DFT results

Calculations on Hf5TaSi4 in P4/m with r²SCAN yield an elastic constant (C16) of -2.0 GPa.
Calculations on Zr4Ir in I4/m with r²SCAN yield an elastic constant (C11) of 168 GPa, an elastic constant (C12) of 88.3 GPa, an elastic constant (C13) of 86.6 GPa, an elastic constant (C33) of 178 GPa, an elastic constant (C44) of 53.6 GPa and an elastic constant (C66) of 51.5 GPa.
With r²SCAN, we obtain for Sc2SnN in R-3m an elastic constant (C11) of 230 GPa, an elastic constant (C12) of 63.2 GPa, an elastic constant (C13) of 55.7 GPa, an elastic constant (C33) of 233 GPa, an elastic constant (C44) of 64.1 GPa and an elastic constant (C14) of 13.1 GPa.
With r²SCAN, we obtain for Mg2RhAu6 in C2/m an elastic constant (C46) of 3.0 GPa.
With r²SCAN, we obtain for LaNb2Ge2 in I4/mmm an elastic constant (C11) of 152 GPa, an elastic constant (C12) of 132 GPa, an elastic constant (C13) of 71.1 GPa, an elastic constant (C33) of 211 GPa, an elastic constant (C44) of 90.7 GPa and an elastic constant (C66) of 90.5 GPa.
Calculations on Sr6Ta2O11 in P1 with r²SCAN yield an elastic constant (C24) of 5.1 GPa, an elastic constant (C25) of 1.9 GPa, an elastic constant (C26) of 7.0 GPa, an elastic constant (C34) of -3.7 GPa, an elastic constant (C35) of -4.0 GPa and an elastic constant (C36) of 1.1 GPa.
With r²SCAN, we obtain for LaZn3As3 in Pnma an elastic constant (C11) of 128 GPa, an elastic constant (C12) of 32.5 GPa, an elastic constant (C13) of 40.2 GPa, an elastic constant (C22) of 162 GPa, an elastic constant (C23) of 48.0 GPa and an elastic constant (C33) of 108 GPa.
Calculations on Cs4Cu3F10 in C2 with r²SCAN yield an elastic constant (C46) of 1.5 GPa.
Calculations on Y3Zr4 in P63/m with r²SCAN yield an elastic constant (C11) of 97.3 GPa, an elastic constant (C12) of 49.4 GPa, an elastic constant (C13) of 43.7 GPa, an elastic constant (C33) of 112 GPa and an elastic constant (C44) of 29.7 GPa.
With r²SCAN, we obtain for Nd5Cu5O13 in P2/m an elastic constant (C11) of 230 GPa, an elastic constant (C12) of 115 GPa, an elastic constant (C13) of 118 GPa, an elastic constant (C22) of 339 GPa, an elastic constant (C23) of 116 GPa and an elastic constant (C33) of 230 GPa.
With r2SCAN+rVV10, we obtain for PtGeS4 in P2/m an elastic constant (C44) of 10.7 GPa, an elastic constant (C55) of 15.7 GPa, an elastic constant (C66) of 75.2 GPa, an elastic constant (C15) of 6.3 GPa, an elastic constant (C25) of -6.1 GPa and an elastic constant (C35) of 0.7 GPa.
Calculations on CaNiSi2 in Cmcm with r²SCAN yield an elastic constant (C44) of 79.2 GPa, an elastic constant (C55) of 50.6 GPa and an elastic constant (C66) of 58.2 GPa.
Calculations on Y(NO3)3 in P21/c with r2SCAN+rVV10 yield an elastic constant (C46) of -0.6 GPa.
Calculations on Zr2Cu2Si3 in Cmcm with r²SCAN yield an elastic constant (C11) of 260 GPa, an elastic constant (C12) of 91.8 GPa, an elastic constant (C13) of 111 GPa, an elastic constant (C22) of 275 GPa, an elastic constant (C23) of 103 GPa and an elastic constant (C33) of 233 GPa.
With r²SCAN, we obtain for PdZr3S6 in R-3 an elastic constant (C15) of -6.8 GPa.
Calculations on Zr2AlC in R-3m with r²SCAN yield an elastic constant (C11) of 277 GPa, an elastic constant (C12) of 58.4 GPa, an elastic constant (C13) of 64.1 GPa, an elastic constant (C33) of 219 GPa, an elastic constant (C44) of 79.6 GPa and an elastic constant (C14) of 37.4 GPa.
Calculations on La5Ge6 in Cmmm with r²SCAN yield an elastic constant (C11) of 116 GPa, an elastic constant (C12) of 23.5 GPa, an elastic constant (C13) of 61.9 GPa, an elastic constant (C22) of 134 GPa, an elastic constant (C23) of 42.0 GPa and an elastic constant (C33) of 107 GPa.
Calculations on CuSe3O9 in Cc with r²SCAN yield an elastic constant (C46) of -0.8 GPa.
With r²SCAN, we obtain for Fe5Co2 in C2/m an elastic constant (C46) of -28.2 GPa.
With r²SCAN, we obtain for Ag2In4Ga in C2/m an elastic constant (C44) of 16.6 GPa, an elastic constant (C55) of 14.5 GPa, an elastic constant (C66) of 9.4 GPa, an elastic constant (C15) of 1.5 GPa, an elastic constant (C25) of -7.0 GPa and an elastic constant (C35) of -5.4 GPa.
Calculations on BaYCuCoO5 in P4/nmm with r2SCAN+U yield an elastic constant (C11) of 345 GPa, an elastic constant (C12) of 89.2 GPa, an elastic constant (C13) of 67.9 GPa, an elastic constant (C33) of 172 GPa, an elastic constant (C44) of 49.1 GPa and an elastic constant (C66) of 51.7 GPa.
Calculations on orthorhombic YAlO3 with r²SCAN yield an elastic constant (C11) of 317 GPa, an elastic constant (C12) of 137 GPa, an elastic constant (C13) of 131 GPa, an elastic constant (C22) of 358 GPa, an elastic constant (C23) of 147 GPa and an elastic constant (C33) of 389 GPa.
With r²SCAN, we obtain for Zn2GeSiAs4 in I-4 an elastic constant (C11) of 116 GPa, an elastic constant (C12) of 50.6 GPa, an elastic constant (C13) of 52.9 GPa, an elastic constant (C33) of 114 GPa, an elastic constant (C44) of 60.0 GPa and an elastic constant (C66) of 58.2 GPa.
Calculations on Sr2CaS3 in Immm with r2SCAN+rVV10 yield an elastic constant (C11) of 105 GPa, an elastic constant (C12) of 19.8 GPa, an elastic constant (C13) of 45.6 GPa, an elastic constant (C22) of 130 GPa, an elastic constant (C23) of 19.8 GPa and an elastic constant (C33) of 106 GPa.
Calculations on BaLaZnRuO6 in P1 with r²SCAN yield an elastic constant (C24) of 12.1 GPa, an elastic constant (C25) of 4.5 GPa, an elastic constant (C26) of -2.6 GPa, an elastic constant (C34) of -12.0 GPa, an elastic constant (C35) of -6.2 GPa and an elastic constant (C36) of -4.7 GPa.
With r²SCAN, we obtain for HfTaC2 in P4/mmm an elastic constant (C11) of 571 GPa, an elastic constant (C12) of 176 GPa, an elastic constant (C13) of 123 GPa, an elastic constant (C33) of 649 GPa, an elastic constant (C44) of 203 GPa and an elastic constant (C66) of 253 GPa.
With r²SCAN, we obtain for Zr3CoNiPdAl3 in P-6 an elastic constant (C11) of 229 GPa, an elastic constant (C12) of 79.8 GPa, an elastic constant (C13) of 127 GPa, an elastic constant (C33) of 178 GPa and an elastic constant (C44) of 94.2 GPa.
With r²SCAN, we obtain for DyCuS2 in Pnma an elastic constant (C11) of 114 GPa, an elastic constant (C12) of 47.7 GPa, an elastic constant (C13) of 64.2 GPa, an elastic constant (C22) of 138 GPa, an elastic constant (C23) of 50.0 GPa and an elastic constant (C33) of 137 GPa.
Calculations on RuIrCu in P4/nmm with r²SCAN yield an elastic constant (C11) of 516 GPa, an elastic constant (C12) of 144 GPa, an elastic constant (C13) of 192 GPa, an elastic constant (C33) of 323 GPa, an elastic constant (C44) of 161 GPa and an elastic constant (C66) of 144 GPa.
Calculations on Sr3NiNb2O9 in P-3m1 with r2SCAN+U yield an elastic constant (C11) of 273 GPa, an elastic constant (C12) of 101 GPa, an elastic constant (C13) of 101 GPa, an elastic constant (C33) of 279 GPa, an elastic constant (C44) of 84.8 GPa and an elastic constant (C14) of -1.6 GPa.
With r²SCAN, we obtain for α-Li3AlH6 an elastic constant (C15) of 11.1 GPa.
Calculations on ZnNiF5 in P21/c with r2SCAN+U yield an elastic constant (C11) of 98.3 GPa, an elastic constant (C12) of 73.0 GPa, an elastic constant (C13) of 31.6 GPa, an elastic constant (C22) of 171 GPa, an elastic constant (C23) of 48.0 GPa and an elastic constant (C33) of 104 GPa.